Computed values

[rVV10] hexagonal OsO₂F₄ (P6₁), +1.5% (0001) biaxial strain: volume = 13.8 Å³ per atom